Computed values

gadolinium borate (GdBO3) (C2/c) was studied in HSE06, where its theoretical band gap equals 6.87 eV.

Within r2SCAN+rVV10, BCuHg2Se4 (I-42m) is found to have a bulk modulus of 69 GPa.

Within r²SCAN, the N2OTi6(0 1 3) surface (Pnnm) is found to have a surface energy of 2.65 J/m².

La2O5Sn (Pnma) was studied in HSE06, where its net moment equals 0.00 μB per atom.

Within Eliashberg theory (on r2SCAN's linear response, with PBEsol's spin-orbit correction), Pd3Te8 (R-3) is found to have a Sommerfeld coefficient γ in r2SCAN, with any correction for spin-orbit coupling of 20.22 mJ/(mol K²), a superconducting temperature by anisotropic Eliashberg theory in r2SCAN, with any correction for spin-orbit coupling of 2.3 K, an electron-phonon coupling λ of 0.64, a superconducting temperature by isotropic Eliashberg theory of 2.1 K, a spread of the superconducting gap over the Fermi surface in r2SCAN, with any correction for spin-orbit coupling of 46 % and a London penetration depth without defects in r2SCAN, with any correction for spin-orbit coupling of 60 nm.

Within r²SCAN, Co5Ru (Amm2) is found to have an energy of formation of 0.13 eV per atom.

Within r²SCAN, the CuAl2-type dichromium boride(3 1 0) surface (no spin) is found to have a surface energy of 4.03 J/m².

Within r²SCAN, antifluorite lithium oxide is found to have a lattice thermal conductivity along a at 300 K by the Boltzmann equation in r2SCAN of 22.40 W/(m K), a lattice thermal conductivity along b at 300 K by the Boltzmann equation in r2SCAN of 22.40 W/(m K), a lattice thermal conductivity along c at 300 K by the Boltzmann equation in r2SCAN of 22.40 W/(m K), a free path beyond which half of the heat is carried at 300 K by the Boltzmann equation in r2SCAN of 11.4 nm, a mean lattice thermal conductivity with one isotope of each element at 300 K by the Boltzmann equation in r2SCAN of 23.21 W/(m K) and a share of the heat-carrying phonons' scattering that is by four-phonon collisions at 300 K by the Boltzmann equation in r2SCAN of 10.6 %.

Ho2Pt5Si2 (P4/mmm) was studied in r²SCAN (remark: 4f moments left out), where its net moment equals 0.00 μB per atom.

CuNiSbS3 (P212121) was studied in phonons at Γ and the response to a field (r2SCAN+rVV10), where its static permittivity, as AMSET was given it equals 28.2 and its polar phonon's effective energy equals 16 meV.

delafossite copper aluminum oxide (R-3m) was studied in DD-RSH-CAM with spin-orbit coupling, where its theoretical excess of the least direct gap over the band gap by DD-RSH-CAM equals 0.89 eV.

Within r²SCAN, Ni5GaS (P4/mmm) is found to have a net moment of 0.00 μB per atom.

brannerite-type thorium titanate was studied in HSE06, where its net moment equals 0.00 μB per atom.

As2CaO6 (P-31m) was studied in HSE06, where its theoretical band gap equals 5.71 eV.

Fe3AlSi2 (P4/mmm) was studied in r²SCAN, where its density equals 6.60 g/cm³, its energy above competing phases equals 18 meV/atom, its cohesive energy equals 4.76 eV/atom and its states at Fermi level equals 0.52 per eV per atom.

Mg3Ga2S6 (R3) (temperature: 300, mass of: Mg, mass: 63.5) was studied in Boltzmann equation in r2SCAN, with Mg's mass set to 63.5, where its share of the lattice thermal conductivity that is tunnelling between modes at 300 K by the Boltzmann equation in r2SCAN, with one element's mass changed equals 2.08 %, its share of the heat-carrying phonons' scattering that is by four-phonon collisions at 300 K by the Boltzmann equation in r2SCAN, with one element's mass changed equals 9.7 %, its free path beyond which half of the heat is carried at 300 K by the Boltzmann equation in r2SCAN, with one element's mass changed equals 115.4 nm, its lattice thermal conductivity along a at 300 K by the Boltzmann equation in r2SCAN, with one element's mass changed equals 6.14 W/(m K), its lattice thermal conductivity along b at 300 K by the Boltzmann equation in r2SCAN, with one element's mass changed equals 6.14 W/(m K) and its lattice thermal conductivity along c at 300 K by the Boltzmann equation in r2SCAN, with one element's mass changed equals 6.11 W/(m K).